First-principles data

compound  symmetry  case  theory  remark  aluminum-27 nuclear quadrupole coupling eQV_zz/h [MHz]
wurtzite aluminum nitride  P6$_{3}$mc  substitutional W on the Al site, charge -1, spin 2, about Cs symmetry, nucleus: Al with 4 N at 1.85 to 1.90 Å, 3.17 Å from the atom with the most spin, mean of 2 alike  PBEsol on HSE06 geometries  sensitive to the k-mesh; the sign means little, as η is near 1  3.13